## calcite-type lutetium borate
HSE06, of the electrons alone, at long wavelengths results
birefringence: 0.075
refractive index: 1.761

## lithium zinc thiophosphate in I-4
r2SCAN+rVV10 results
energy of formation: -0.77 eV per atom